First-principles data

[our DFT code (LDA)] type-A CoSi2/Si interface with Pt first, 1/3 ML P in plane 0 and a doping concentration of 3 × 10²⁰ cm⁻³: n-type Schottky barrier height = 0.374 eV, work of separation = 2.84 J/m2, depth of E_F in the slab's own bands = 0.00 eV, log10 of the p-type contact resistance-area product = -9.07 Ω cm²
[VASP (PBE)] NiSi2-contacted silicon with a type-B interface and 1/3 Al occupancy of plane 1 at a doping level of 3×10²⁰/cm³: n-type Schottky barrier height = 0.479 eV, depth of E_F in the slab's own bands = 0.00 eV, log10 of the p-type contact resistance-area product = -9.07 Ω cm²
[our DFT code (LDA)] Zr3Si5 on Si, 1/3 Ga in plane 1, doped to 2.5 × 10²⁰ cm⁻³: n-type Schottky barrier height = -0.00377 eV, work of separation = 2.82 J/m2, depth of E_F in the slab's own bands = 0.0038 eV, log10 of the p-type contact resistance-area product = -8.43 Ω cm²
[VASP (PBE)] Y3Si5 contact to 3 × 10²⁰ cm⁻³ doped Si: n-type Schottky barrier height = 0.0514 eV, depth of E_F in the slab's own bands = 0.00 eV, log10 of the n-type specific contact resistivity = -9.36 Ω cm²
[our DFT code (LDA)] Pt on 3-plane Si on GaP(110): n-type Schottky barrier height = 1.57 eV, log10 DOS at mid-gap = 13.69 per eV and cm², work of separation = 2.61 J/m2